1. BaIn2P2 (P6_3/mmc): DFT (PBEsol) density 5.231 g/cm³, mean distance to the nearest neighbour 2.744 Å, lattice constant a 4.162 Å, lattice constant c 18.16 Å, mean distance from the Ba site to its 6 nearest neighbours 3.168 Å
2. ZrSi3CGe3 (Pmm2): DFT (PBEsol) density 4.348 g/cm³, mean distance to the nearest neighbour 2.177 Å, lattice constant a 3.864 Å, lattice constant b 7.043 Å, lattice constant c 5.690 Å, mean distance from the Zr site to its 2 nearest neighbours 2.196 Å
3. A15 Mo3Ga, -1% biaxial strain in the (001) plane: DFT (PBE) density 9.826 g/cm³, mean distance to the nearest neighbour 2.539 Å, shortest distance from Ga to its first shell of neighbours 2.750 Å, longest distance from Ga to its first shell of neighbours 2.784 Å, strain normal to the (001) plane 0.614 %
4. PbIn4Te7 (P-3m1): PBE+D3(BJ) density 7.034 g/cm³, mean distance to the nearest neighbour 2.990 Å, lattice constant a 4.316 Å, lattice constant c 22.82 Å, mean distance from the In site to its 6 nearest neighbours 3.024 Å
5. Al6ScInN8 (R-3m): DFT (PBE) density 4.794 g/cm³, mean distance to the nearest neighbour 2.086 Å, lattice constant a 2.978 Å, lattice constant c 58.67 Å, mean distance from the Al site to its 6 nearest neighbours 2.072 Å
6. BaFe2ZrO6 (R3): DFT (PBE) density 5.706 g/cm³, mean distance to the nearest neighbour 2.041 Å, lattice constant a 5.507 Å, lattice constant c 14.50 Å, mean distance from the Ba site to its 3 nearest neighbours 2.620 Å
7. HfNb3O8 (C2/m): r2SCAN meta-GGA density 6.753 g/cm³, mean distance to the nearest neighbour 2.039 Å, lattice constant a 9.744 Å, lattice constant b 6.095 Å, lattice constant c 4.846 Å, β of the conventional cell 90.78 °
8. Rb2InCuCl6 (Fm-3m), +2.4% biaxial strain in the (001) plane: r2SCAN meta-GGA density 3.558 g/cm³, mean distance to the nearest neighbour 2.668 Å, shortest distance from Cu to its first shell of neighbours 2.311 Å, longest distance from Cu to its first shell of neighbours 2.645 Å, strain normal to the (001) plane -2.767 %